DFT results

Crystal, Method, Remark, Result
film of P6₃/mmc hafnium(101̄0) on Fm3̄m barium selenide (100), r2SCAN+rVV10, this method failed a lab check: work of separation, W_sep 1.13 J m-2
film of Fd3̄m HfMo₂(110) on R3c BiAlO₃(112̄0), r2SCAN+rVV10, this method failed a lab check: work of separation, W_sep 4.22 J m-2
ruthenium diboride/germanium(001), r2SCAN with HSE06 band edges, this method failed its lab check, n-SBH 0.54 eV; p-SBH 0.11 eV
film of P6/mmm BaAg₅(101̄0) on I4̄2d CuBSe₂(110), r2SCAN+rVV10, -, shortest distance across the interface 2.27 Å; interfacial dipole -1.56 eV